DFT results

| Formula | Symmetry | Case | Theory | Shortest C-Cu distance [Å] |
|---|---|---|---|---|
| cubic Cu | Fm-3m, No. 225 | substitutional-interstitial Mg-C pair (Mg on the Cu site), supercell of 108 sites, pair distance 3.03 Å, 3 shared host neighbours, C with 6 neighbouring Cu | r2SCAN meta-GGA | 1.91 |